First-principles data

| crystal | space group | system | method | result |
|---|---|---|---|---|
| ordered Mg₀.₈₇₅Zn₀.₁₂₅O | No. 10 | -3% biaxial strain in the (010) plane | DFT-PBE | a-axis lattice constant 5.058 angstrom; b lattice parameter 3.060 angstrom; c lattice constant 9.687 angstrom; volumetric mass density 4.089 g cm⁻³; avg. NN distance rNN 2.061 angstrom; shortest O nearest-neighbour distance 2.052 angstrom |
| Ti₇NiSi₈ | No. 8 | +0.8% biaxial strain in the (100) plane | DFT-PBEsol | a-axis lattice constant 9.883 angstrom; b lattice parameter 7.290 angstrom; c lattice constant 8.132 angstrom; volumetric mass density 4.452 g cm⁻³; avg. NN distance rNN 2.456 angstrom; shortest Si nearest-neighbour distance 2.380 angstrom |